Simulation summary

Formula	Space group	Theory	G_H [GPa]	Young's modulus E in the Hill approximation [GPa]	Maximum phonon frequency at Γ (simulation cell) [cm^-1]	Enthalpy of mixing ΔH_mix from the I-42d end members AgInTe2 and LiInTe2 [meV atom⁻¹]	ν_VRH	v_L (polycrystal) [km/s]
LiAgIn2Te4	I-4	DFT (PBEsol)	12.16	32.54	325.8	0.644	0.338	3.025